* cubic BAs (space group No. 216), biaxial tension, ε$_{xx}$ = ε$_{yy}$, σ$_{zz}$ = 0, z ⊥ (100): DFT-r2SCAN lowest phonon frequency (over a small supercell's wavevectors without the translations, negative if imaginary, at 20% biaxial strain) 3.67 THz
* Cl_O-doped Zn$_{2}$SnO$_{4}$ (P$_{4122}$) at 1.56% O-site occupancy, 7.7×10²⁰ cm⁻³, periodic array of neutral dopants, site beside 3 Zn and 1 Sn, at the undoped r2SCAN lattice, no spin-orbit coupling: DFT-r2SCAN (remark: the same calculation in HSE06 missed its lab check) Fermi level above the valence band edge 2.984 eV, rise of the absorption edge 0.974 eV, optical effective mass of the electrons 0.402 m_e, unscreened plasma energy 1.63 eV
* bare amorphous InGaZnO$_{4}$ plus 7.7 HCl/nm², recoil ejection of GaCl from the surface, kick along the outward normal to the group GaCl as a whole with ligands that it shared with its neighbours, which has 3 Ga-O, 1 Ga-Cl and 1 Cl-Zn bonds to the surface and whose Ga lies 4.11 Å below the highest atom, 1.16 nm² cell at 0 K: r2SCAN molecular dynamics (remark: not checked against measurements; may be off, as the trajectory didn't conserve energy well; a learned potential made the glass) outward kinetic energy left to the GaCl2(OH) once it has escaped (estimated after a recoil of 12.54 eV) 0.41 eV
* orthorhombic RhSi (space group No. 62), beryllium diffusion by exchange with a vacancy, at a Si lattice site with a paired Si vacancy, cell axes ordered b < a < c: DFT-r2SCAN Bader charge of Be (in the lowest state) 1.50 e, magnetic moment of Be (in the lowest state) 0 μB, relaxation volume (in the lowest state) -7.9 Å³, shortest Be-Rh distance (in the lowest state) 2.40 Å, shortest Be-Si distance (in the lowest state) 2.57 Å